Q: What does r2SCAN meta-GGA give for Zn2SnO4 (P4122) with Mo on 12.5% of the Zn sites (3.1×10²¹ cm⁻³) (periodic array of neutral dopants, site beside 6 O, at the undoped r2SCAN lattice, site symmetry 2) (remark: not checked against measurements)?
A: The average bond length around Mo is 2.117 angstrom, the shortest Mo nearest-neighbor distance is 2.094 angstrom, the maximum Mo–ligand bond length is 2.144 angstrom, the displacement of the Mo atom from its ideal lattice site is 0.06 angstrom, the total moment μ_tot per dopant is 3 μ_B and the mean undoped-host bond length at the substitution site is 2.123 angstrom.